## vacancy-compensated Sr-doped Hf<sub>0.5</sub>Zr<sub>0.5</sub>O<sub>2</sub> (monoclinic, P21/c) with 3.12% Sr on cation sites and 1.56% vacancies on O sites, lattice-matched to the polar phase's (111) plane under -1% biaxial strain, own minimum-energy orientation, cation disorder from a single Zr<sub>16</sub>Hf<sub>15</sub>SrO<sub>63</sub> SQS
r2SCAN+rVV10 results
remark: the monoclinic phase is strongly distorted
average transverse effective charge Z*<sub>T</sub> of Sr: 2.67 e
average transverse effective charge Z*<sub>T</sub> of Hf: 5.19 e
average transverse effective charge Z*<sub>T</sub> of Zr: 5.27 e
average transverse effective charge Z*<sub>T</sub> of O: -2.62 e